Simulation summary

## molybdenum (110) (clean starting surface, added bromine coverage 1.2 nm⁻²), recoil ejection of MoBr from the surface, MoBr incl. shared ligands, outward surface-normal recoil of 9.467 eV (one trajectory), 10 Mo-Mo and 2 Br-Mo surface bonds, Mo 2.09 Å below the top atom, 0.84 nm² cell, 0 K
r²SCAN molecular dynamics results
rise of the MoBr (at 16.59 fs): 0.520 Å
rise of the MoBr (at 34.85 fs): 1.05 Å
rise of the MoBr (at 54.97 fs): 1.56 Å
rise of the MoBr (at 77.32 fs): 2.06 Å
rise of the MoBr (at 101.84 fs): 2.54 Å
rise of the MoBr (at 132.19 fs): 3.03 Å

## monoclinic HfO2 (P21/c), vacancy of Hf next to interstitial H, net spin 1 μB at charge -2 and 0 μB at charge -3
r²SCAN results
remark: one charge is never the lowest (negative U); such values missed their lab check
effective phonon energy (charge -2, along the -2/-3 configuration coordinate): 31 meV
relaxation energy (charge -3, from the geometry of charge -2): 1.54 eV
Huang Rhys factor (charge -3, from the geometry of charge -2): 40
effective phonon energy (charge -3, along the -2/-3 configuration coordinate): 34 meV
emission width at 0 K (electron capture at charge -2): 0.56 eV

## ordered Hf0.5Zr0.5O2 (#7), hafnium-site titanium paired with interstitial hydrogen, polar orthorhombic phase, Hf and Zr in alternate (001) planes, charge -3, spin 1, about C1 symmetry, nucleus: O with 1 Hf at 2.00 Å, 1 Zr at 2.08 Å and 1 Ti at 2.22 Å, 2.22 Å from the atom with the most spin
DD-PBE0 on HSE06 geometries results
isotropic ¹⁷O hyperfine coupling a: 1.38 MHz
axial ¹⁷O hyperfine coupling b (A∥ = a + 2b): -0.67 MHz
quadrupole coupling eQVzz/h of ¹⁷O: 1.20 MHz
net spin on the atom (in its Voronoi cell): 0.035 electrons

## Co migration along the hcp Ru (10-12)[1-210] symmetric tilt GB
r²SCAN results
remark: this method missed its lab check
migration barrier of the pair of substitutional Co and a vacancy on Ru sites (along [1-210]): 2.55 eV
migration barrier of the pair of substitutional Co and a vacancy on Ru sites (along [10-1-1]): 2.64 eV
migration barrier of the Co interstitial or interstitialcy (along [1-210]): 0.69 eV

## pseudomorphic Al0.25Ga0.75As on GaAs(001), Al atom (bonded to 4 As at 2.44 to 2.47 Å; 3.2 Å from the defect's centre; 3.5 Å into the Al0.25Ga0.75As from the interface) at interstitial H (charge +1; 5.6 Å into the Al0.25Ga0.75As from the interface) in a stack
PBEsol ΔSCF on HSE06 geometries results
remark: atoms' shifts narrowly missed their lab check; one small model of the interface; the alloy is an ordered stand-in; the frozen core made Al's shifts 12% off in test molecules
core-level Al 2p binding-energy shift (relative to the same atom without the defect): 0.25 eV
initial-state part of the Al 2p shift (relative to the same atom without the defect): 0.25 eV
final-state (screening) part of the Al 2p shift (relative to the same atom without the defect): 0.00 eV

## Si(100)-(2×1), with one H on each dimer atom, band of the Si-Si stretch of Si bonded to C, two Cl and Si (mixed with the symmetric Si-Cl stretch of Cl bonded to Si; motion of the slab's own bonds; one mode per cell) at the reacting site after the step Si-H* + Si(nPr)Cl3 → Si-Si(nPr)Cl2* + HCl, 1.2 nm² cell
r²SCAN+rVV10 results
remark: not checked against measurements; the product may have lower forms
infrared intensity (per cell, field normal to the surface): 0.4 km/mol

## [Cu(C5H8NO2)(H2O)3]⁺(aq), square pyramidal, doublet, ligand bound by 1 amine N and 1 carboxyl O; ligand, in any protonation state: L-prolinate
B3LYP-D4/C-PCM with 12 explicit outer waters results
mean bond length from Cu to the ligand's carboxyl O: 1.987 Å
mean bond length from Cu to the ligand's amine N: 2.018 Å
mean bond length from Cu to water: 2.154 Å
number of hydrogen bonds donated to the outer waters: 7
number of hydrogen bonds accepted from the outer waters: 3

## Al,H-codoped polar orthorhombic ZrO2 (Pca2₁) with Al on 6.25% of cation sites and H on 3.12% of anion sites, no applied stress, one quasirandom Zr30Al2O62H2 supercell, lowest-energy route found for polarity inversion of 32 f.u., path unconstrained
r²SCAN results
remark: not checked against measurements
switching barrier: 33.2 meV per formula unit

## amorphous In-Ga mixed oxide with a molar In-to-Ga ratio of 1:5, Ga atom (bonded to 4 O; 3.42 Å from the defect) at interstitial H (charge -1; as a hydroxyl; nearest metals Ga at 2.4 Å, In at 2.6 Å, Ga at 2.6 Å, Ga at 2.9 Å and In at 3.2 Å)
r²SCAN results
remark: not checked against measurements; a learned potential made the glass; metals trap two of the electrons, and in HSE06 such forms are almost never as stable as charge +1; includes a lasting rearrangement of the glass; without the cell's charged background, about 0.2 eV higher per unit of positive charge; with the core hole its sign may differ
initial-state Ga 1s binding-energy shift (relative to its element's mean in the defect-free film): -0.23 eV
initial-state Ga 1s binding-energy shift (relative to the same atom without the defect): 0.05 eV

## m-Hf0.5Zr0.5O2 (space group P21/c) with substitutional Sc at 3.12% of cation sites and F at 1.56% of anion sites, stress-free, Zr16Hf15ScO63F SQS supercell, one configuration
GGA-PBEsol results
remark: not checked against measurements
energy relative to the polar Pca21 phase: -55.2 meV per formula unit

## gaseous ZnCl2(NH3), name: amminedichlorozinc
G0W0@ωB97X-D3(BJ)//ωB97X-D3(BJ) results
binding energy of occupied level 1 (counted from the highest, with levels of like energy grouped): 10.9 eV

## indium nitride, indium-site yttrium, zero net charge
r²SCAN results
on-site force constant of Y (softest direction): 14.5 eV/Å²
on-site force constant of Y (intermediate direction): 16.8 eV/Å²
on-site force constant of Y (stiffest direction): 16.8 eV/Å²

## gallium phosphide, gallium-site arsenic, spin magnetic moments of 0 and 1 μB in charge states 0 and -1, respectively
DD-r²SCAN results
remark: the carrier changes its orbital on the way; such barriers missed their lab check, and real ones can be far lower
classical capture barrier from the configuration-coordinate curves (electron capture at charge 0): 0.04 eV

## amorphous phase of In-Ga-Zn-O with 4:2:3 cation stoichiometry, O atom (neighbours Zn at 1.96 Å (which has 3 O), Zn at 2.00 Å (4 O), In at 2.16 Å (5 O), In at 2.20 Å (4 O); 2.58 Å from the defect) at an O vacancy (charge 0; the missing O was bonded to 2 In and 1 Zn; nearest metals In at 1.8 Å, Zn at 2.0 Å, In at 2.1 Å, In at 3.5 Å and Ga at 3.5 Å), broadening = 1 eV, energy calibrated to expt. ZnO peak
r²SCAN with a full core hole results
remark: such values missed their lab check; a learned potential made the glass
onset of the O K-edge absorption (where the cross-section reaches 0.25 Mb): 531.68 eV
centroid of the O K-edge absorption (over 528 to 548 eV): 538.49 eV
peak energy of the O K-edge absorption (1st of 3 peaks): 533.4 eV
peak energy of the O K-edge absorption (2nd of 3 peaks): 535.9 eV
peak energy of the O K-edge absorption (3rd of 3 peaks): 546.9 eV

## α-cristobalite SiO2(101) with 4.9 single silanols per nm², band of the umbrella of CH3 bonded to C (3 modes per cell) at the reacting site after the step O-HfCl3* + tBuOH → O-HfCl2(OtBu)* + HCl (earlier: HfCl4 binds at O-H and loses Cl as HCl), 1.6 nm² cell
GGA-PBEsol results
remark: not checked against measurements; the product may have lower forms; rough, from few k-points
infrared intensity (per cell, summed over both in-plane directions): 56 km/mol

## baddeleyite (zirconium dioxide), zirconium-site osmium, charge +3, spin 1/2, about C1 symmetry, nucleus: Os with 7 O at 1.82 to 2.20 Å, part of the defect and with the most spin
HSE results
remark: transition-metal guests' couplings missed their lab check; much of the isotropic part may be the PAW potential's error; the PAW potential made test molecules' isotropic parts too large; the orbital term is left out, and may be large; the isotropic part lacks core polarization; in a test radical the isotropic part was over 25% off the all-electron value
isotropic ¹⁸⁹Os hyperfine coupling a: -293 MHz